PBEsol on HSE06 geometries run on monoclinic gallium(III) oxide, N_{i} center, charge +2, spin 1/2, about C1 symmetry, nucleus: Ga with 6 O at 1.91 to 2.17 Å, 3.28 Å from the atom with the most spin finished: ⁶⁹Ga quadrupole coupling constant = 23.1 MHz, net unpaired spin inside the atomic Voronoi polyhedron = 0.009 electrons
HSE06 hybrid DFT run on InGaZnO4 [P2/m], vacancy of Zn, Ga and Zn ordered in rows, charge +1, spin 1/2, about C1 symmetry, nucleus: Ga with 5 O at 1.86 to 2.07 Å, 2.88 Å from the atom with the most spin (remark: the state is in doubt) finished: ⁶⁹Ga quadrupole coupling constant = 31.0 MHz, ηQ = 0.45, net unpaired spin inside the atomic Voronoi polyhedron = -0.001 electrons, spin-up minus spin-down s occupation in the atom's PAW sphere = -0.002 electrons, p contribution to the site's PAW-sphere spin magnetisation = -0.003 electrons, d-projected spin magnetization within the atom's PAW sphere = 0.001 electrons
PBEsol on HSE06 geometries run on wurtzite GaN [P63mc], P on N's site next to a vacancy of N, charge 0, spin 1/2, about Cs symmetry, nucleus: Ga with 3 N at 1.96 to 1.97 Å and 1 Ga at 2.65 Å, 3.2 Å from the atom with the most spin finished: ⁶⁹Ga quadrupole coupling constant = 21.7 MHz, net unpaired spin inside the atomic Voronoi polyhedron = 0.100 electrons